DFT results

monoclinic HfO₂, In_Hf–Nb_Hf center, charge -1, spin 1/2, about C1 symmetry, nucleus: Hf with 7 O at 2.04 to 2.24 Å, 4.05 Å from the atom with the most spin / PBEsol on HSE06 geometries / spin density integrated over the atom's Voronoi cell 0.006 electrons
clean (101̄0) surface of GaN, C atom (bonded to O and Mo, and to N of the surface) of intact adsorbed Mo(CO)6, adsorption density 1.01 nm⁻² / HSE06 ΔSCF on r2SCAN+rVV10 geometries (remark: not checked against measurements; less sure, as electrons probably drifted into a level that the hole pulls down) / C 1s XPS chemical shift vs. C bonded to O and Mo in gaseous molybdenum hexacarbonyl -1.75 eV
(Ga, La) co-doped layered hexagonal AlN with 12.5% Ga and 12.5% La on the cation sites, layers held flat, fully relaxed Al₃₆Ga₆La₆N₄₈ supercell, one special quasi-random structure / GGA-PBEsol (remark: not checked against measurements) / E − Ewz 264.9 meV per formula unit
O interstitial near the amorphous HfO₂/amorphous SiO₂ interface, 5.0 Å into amorphous SiO₂ from interface 1, bonded to 1 O + 1 Si at charge 0 and to 2 Si at charge -2 / HISS (remark: one site in one model; a metastable level in HSE06; the same calculation in HSE06 missed its lab check) / (0/-1) charge transition level above the VBM of amorphous HfO₂ 4.09 eV / (-1/-2) charge transition level above the VBM of amorphous HfO₂ 4.21 eV
Mo on N's site in free-standing monolayer h-BN / dielectric-dependent range-separated hybrid r2SCAN / q at EF = E_VBM + Eg/2 0.00 e / stable charge state, max. 1 e / lowest accessible stable charge state q -1 e
clean (101̄0) surface of AlN, surface Al atom (bonded to 3 N, and to F of the adsorbate; level with the adsorbate-free surface's top heavy atom; one of 2 alike) beside reacted XeF2 (split into Xe (on Al) and 2 × F (on Al)), adsorption density 1.08 nm⁻² / HSE06 ΔSCF on r2SCAN+rVV10 geometries (remark: its lab check passed, but had no case like this; other products may be lower; less sure, as electrons probably drifted into a level that the hole pulls down) / Al 2p3/2 BE shift from the substrate signal 0.66 eV
low quartz SiO₂(101̄0) with 7.6 vicinal silanols per square nanometre, etch step (*O)3Si(OH) + H2O(g) → (*O)2Si(OH)2 + *OH (H2O breaking the Si-O back bond), simulation cell of 1.31 nm² / transition-state theory on RPBE//r2SCAN+rVV10 (remark: r2SCAN+rVV10 missed its lab check on barriers) / log base 10 of the number of barrier crossings per second per open site from the gas at 25 °C and 1 Torr -32.7 / log base 10 of the number of barrier crossings per second per open site from the gas at 250 °C and 1 Torr -17.9 / log base 10 of the number of barrier crossings per second per open site from the gas at 600 °C and 1 Torr -9.9 / base-10 logarithm of the first-order rate constant in s⁻¹ for reaction of the adsorbed reactant at 25 °C -25.3 / base-10 logarithm of the first-order rate constant in s⁻¹ for reaction of the adsorbed reactant at 250 °C -9.2
bare Ni(111), ordered monolayer of the thiol C11H25NS (R-SH → RS* + ½ H2, R = 11-aminoundecyl), 5.5 molecules per nm², 2 per cell / optB88-vdW on rev-vdW-DF2 geometries (remark: not checked against measurements; uncertain by about 0.2 μB) / adsorbate-induced shift in the spin moment of the FM slab -0.3 μB per molecule
SiMe3Cl adsorbed on Ge(100)-(2×1), with one SH and one H on each dimer, and every SH on the same side of the row, coverage 0.78 per nm², intact / rev-vdW-DF2//r2SCAN+rVV10 (remark: not checked against measurements) / adsorption energy (negative if bound) -0.36 eV
hydroxylated anatase TiO2(001), with 4.7 terminal OH per nm², reaction O-Ti(OiPr)3* → O-TiH(OiPr)2* + Me2C=O (β-hydride elimination; following O-H* + Ti(OiPr)4 → O-Ti(OiPr)3* + iPrOH; the grafted Ti is bonded to one O and one OH of the surface), 1.28 nm² cell / transition-state theory on rev-vdW-DF2//r2SCAN+rVV10 (remark: not checked against measurements; the products lie above the transition state; the saddle may be that of another motion) / log10 k (k in s⁻¹) at 100 °C -14.6 / log10 k (k in s⁻¹) at 200 °C -8.7 / log10 k (k in s⁻¹) at 300 °C -4.9 / log10 k (k in s⁻¹) at 400 °C -2.2
a-InGaO (In:Ga = 1:2), O atom (bonded to 1 In and 3 Ga; 2.52 Å from the defect) at an O vacancy holding two H (charge +2; as one H on metal and a hydroxyl; the missing O was bonded to 1 In and 2 Ga; nearest metals Ga at 1.9 Å, In at 2.2 Å, Ga at 2.5 Å, Ga at 2.8 Å and Ga at 3.6 Å) / r²SCAN (remark: not checked against measurements; a learned potential made the glass; without the cell's charged background, about 0.2 eV higher per unit of positive charge; with the core hole its sign may differ) / O 1s binding energy shift without final-state effects, relative to the O average in the defect-free film 0.36 eV / O 1s binding energy shift in the initial-state approximation, relative to the same atom without the defect 0.30 eV
α-Al₂O₃ (R3̄c), Ge_Al–V_O center, total magnetic moment 1 μB for q = -2 and 0 μB for q = -3 / HISS (remark: the same atoms are lower as another defect) / generalized coordinate change ΔQ, charge states -2/-3 2.59 amu^½ Å / max. atomic displacement, -2/-3 0.22 angstrom
antipolar o-ZrO₂ (001) film (Pbca, freestanding, 6 cation layers thick), indexed on a 10.1 × 5.3 × 5.1 Å cell, bare, doped with 2 N for O and 1 O vacancy per 53 Å² cell, dopants in the outermost cation layer / r2SCAN on r2SCAN+rVV10 geometries (remark: the same calculation in r2SCAN+rVV10 missed its lab check; includes a lasting rearrangement of the host; the doped film is only metastable with the dopants in the middle; includes a rearrangement of a face with the dopants in the middle) / segregation energy relative to dopants at the film center (negative when segregation is favored) -0.481 eV per N
NaCl-type AlN with 4.17% Li and 8.33% Si substitution on the cation sublattice, fully relaxed Al₄₂Si₄Li₂N₄₈ supercell, one special quasi-random structure / GGA-PBEsol (remark: the same calculation in r2SCAN+rVV10 missed its lab check) / E − Ewz 232.4 meV per formula unit
the reaction Rh(cod)(Cp)* → Rh(cyclo[CH2CH2CHCHCH2CHCHCH])(Cp)* + H* on Rh(211) precovered with 11.2 H per nm², 1.78 nm² cell, cod: 1,5-cyclooctadiene / rev-vdW-DF2 (remark: the barrier may be too high, as the path starts above the reactants' lowest state) / length of the breaking C-H bond in the transition state 1.52 angstrom / magnitude of the imaginary frequency at the transition state in the rigid-slab approximation 605 1/cm / Q_ads^TS (Bader, net) -0.03 e / ZPE correction to the forward barrier -0.22 eV
cubic Sc₂O₃, F_O–Zr_Sc center, global-minimum configuration found for each charge state / HSE (remark: not checked against measurements) / trap level Et − Ev (0/-1) 5.50 eV / rate of change with pressure of ET − EV for the (0/-1) level 17 meV/GPa / pressure coefficient of EC − ε(0/-1) -8 meV/GPa
amorphous In-Ga-Zn oxide (In:Ga:Zn = 1:2:1), O atom (neighbours Ga at 1.82 Å (which has 4 O), Ga at 1.89 Å (4 O), Ga at 2.23 Å (5 O); 3.09 Å from the defect) at an O vacancy holding one H (charge -1; as H on metal; the missing O was bonded to 1 In and 2 Zn; nearest metals Zn at 1.7 Å, Zn at 1.9 Å, In at 2.3 Å, Ga at 3.3 Å and Ga at 3.7 Å) / r²SCAN (remark: not checked against measurements; a learned potential made the glass; metals trap two of the electrons, and in HSE06 such forms are almost never as stable as charge +1; without the cell's charged background, about 0.2 eV higher per unit of positive charge; with the core hole its sign may differ) / O 1s binding energy shift without final-state effects, relative to the O average in the defect-free film 0.51 eV / O 1s binding energy shift in the initial-state approximation, relative to the same atom without the defect 0.29 eV
fluorinated monoclinic HfO2(-111), with 18.3 F per nm², reaction Hf* + 4 F* + H(Me2amd)(g) → Hf vacancy + HfF3(Me2amd)(g) + HF(g) (Me2amd = N,N'-dimethylacetamidinate) at a top Hf atom (originally bonded to 6 F; already out on the surface, 6.3 Å from its lattice site), in a rebuilt form of the surface, 1.31 nm² cell / r2SCAN+rVV10 (remark: this method missed its lab check on which materials etch; the surface has many rebuilt forms, and lower ones may exist; the surface is metastable, as it has a lower form) / overall reaction energy, normalized per atom removed 2.79 eV
Mg-Zr co-doped wurtzite Al₀.₇₅Sc₀.₂₅N with 8.33% Mg and 8.33% Zr on the cation sites, cell relaxed to zero stress, single Al₂₈Sc₁₂Zr₄Mg₄N₄₈ SQS, all units switched together via the layered hexagonal phase / r2SCAN+rVV10 / volume per cation site (TS) 22.60 Å^3 / c/a ratio in the transition-state geometry 1.289 / computed VBM–CBM gap (at the transition state) 1.8 eV
amorphous phase of In-Ga-Zn-O with 2:3:1 cation stoichiometry, H atom (neighbours Ga at 1.55 Å (which has 3 O), In at 2.03 Å (5 O); nearest O at 2.52 and 2.58 Å; H at 2.03 Å) at an O vacancy holding two H (charge 0; as two H on metals; the missing O was bonded to 1 In, 2 Ga and 1 Zn; nearest metals Ga at 2.0 Å, Ga at 2.2 Å, In at 2.3 Å, Zn at 2.8 Å and Ga at 3.4 Å) / LAK on r2SCAN geometries (remark: such values missed their lab check, which had only other elements; a learned potential made the glass) / ²H quadrupole coupling constant C_Q 0.092 MHz / EFG asymmetry parameter η 0.20
Cr(acac)3 in the solid state, P21/c molecular crystal with 4 formula units in the primitive unit cell / r2SCAN+rVV10//rev-vdW-DF2 (remark: the same calculation in rev-vdW-DF2 missed its lab check on differences between like compounds; melting and decomposition are ignored) / common logarithm of the equilibrium vapor pressure in Pa at 100 °C -0.8 / common logarithm of the equilibrium vapor pressure in Pa at 150 °C 1.5 / common logarithm of the equilibrium vapor pressure in Pa at 200 °C 3.4
rutile SnO2 (P42/mnm), Al on Sn's site next to Ga on Sn's site, charge -1, spin 1/2, about Cs symmetry, nucleus: Sn with 6 O at 2.06 to 2.10 Å, 3.69 Å from the atom with the most spin / PBEsol on HSE06 geometries (remark: the isotropic part lacks core polarization) / ¹¹⁹Sn isotropic hyperfine parameter 33.4 MHz / ¹¹⁹Sn dipolar hyperfine coupling T (A∥ = a_iso + 2T) -0.33 MHz
Nb at a Σ = 13 (314̄0)[0001] symmetric tilt GB in hexagonal close-packed Ru, Ru substitutional site, 0.9 Å off the boundary plane, 1 solute/0.83 nm² / r²SCAN (remark: this method missed its lab check) / energy change on moving the solute from a substitutional site in bulk Ru to the segregation site -0.52 eV
clean surface of InGaZnO₄ in the amorphous phase, In atom (bonded to O of the surface) of adsorbed InCp (with a ligand detached from its metal), adsorption density 0.86 nm⁻² / r2SCAN ΔSCF on r2SCAN+rVV10 geometries (remark: its lab check passed, but had no case like this; one small patch, and a learned potential made the glass; partly dissociated, with a bond stretched by over 18%) / In 3d5/2 BE shift from the substrate signal 0.63 eV / In 3d5/2 CLS in the initial-state approximation, relative to the substrate peak 0.44 eV / final-state relaxation term in BE(In 3d5/2) − BE(substrate In 3d5/2) 0.19 eV
W(110) with no preadsorbed species, band of the umbrella of CH3 bonded to Si and W (mixed with the antisymmetric deformation of CH3 bonded to Si and W; 2 modes per cell) at the reacting site after the step SiMe3(NMe2) → SiMe3* + NMe2*, in-plane cell area of 1.1 nm² / GGA-PBEsol (remark: not checked against measurements; the product may have lower forms) / IR intensity per cell with the field normal to the surface 3.7 km/mol
monoclinic Ga₂O₃, N_O–V_Ga center, Ga site: 4-fold O coordination, mean distance 1.84 Å, O site: 3-fold Ga coordination, mean distance 1.87 Å, net moment 0 μB (q = -2) and 1 μB (q = -3) / HISS (remark: one charge is never the lowest (negative U); a lower electronic state was found; the pair isn't bound at some charges; one vibration describes it poorly; such values missed their lab check) / mean number of phonons emitted (Huang–Rhys factor) on relaxing in charge state -2 from the charge -3 geometry 37 / effective phonon energy ħΩ in charge state -2, along the -2/-3 configuration coordinate 67 meV / effective phonon energy ħΩ in charge state -3, along the -2/-3 configuration coordinate 34 meV
V_O near the orthorhombic Hf₀.₅Zr₀.₅O₂(100)/amorphous Al₂O₃ interface, distance to interface 2 = 5.1 Å, in a-Al₂O₃, Al coordination number 3 / HISS (remark: one site in one model; a lower structure may be missing; the same calculation in HSE06 missed its lab check) / effective correlation energy U (negative for negative-U behavior), charge state +1 -0.15 eV
Co/Si-terminated CoSi(100) precovered with 1.9 (EtCp) per nm², with SiH₂Cl₂ adsorbed, in-plane cell area 1.56 nm² / r2SCAN+rVV10//rev-vdW-DF2 (remark: the same calculation in rev-vdW-DF2 missed its lab check on clean surfaces; it may split as it lands; the slab's lower magnetic state isn't used) / adsorption energy E_ads (negative = bound) -1.97 eV
vacant Si site near the boundary between Al₂O₃ and a Si(001) substrate, 1.8 Å into the Si from interface 2, the lower (001) face of Si against Al2O3, at a site bonded to 4 Si / r²SCAN (remark: one site in one model; one charge is only metastable; a nearby site is lower; a lower state of another sort isn't counted; includes a wider rearrangement of the stack; the carrier is trapped on other atoms nearby; the same calculation in HSE06 missed its lab check) / thermodynamic charge-state transition energy (-1/-2) from the top of the silicon valence band 0.88 eV
adsorbed Al(CH₃)₃Cl on Al-terminated NiAl(100) / optB88-vdW//rev-vdW-DF2 (remark: the same calculation in rev-vdW-DF2 missed its lab check; a bond is so stretched that an adsorbate may be little more than its pieces; some starts fell apart, so it may be short-lived) / formation energy ΔEf with respect to solid aluminum and gaseous CH₄, HCl and H₂ -1.56 eV
Ge(001)-(2×1):Cl surface, apart from the reacting sites, reaction F* + H* → HF(g) (recombinative desorption) at the two atoms of one dimer (Ge-F and Sn-H), A = 2.56 nm² per surface cell / r2SCAN+rVV10 / ZPE correction to the barrier -0.07 eV / zero-point correction to ΔE_rxn, to the separated products 0.01 eV
Ir(111) with no preadsorbed species, band of the antisymmetric C-H stretch of CH3 bonded to Al (2 modes per cell) at the reacting site before the step Cl* + AlMe2* → AlMe2Cl (earlier: AlMe2Cl monomer dissociates at its bond to Cl), in-plane cell area of 1.0 nm² / GGA-PBEsol (remark: such values missed their lab check in r2SCAN+rVV10) / mean harmonic wavenumber weighted by IR intensity 3045 1/cm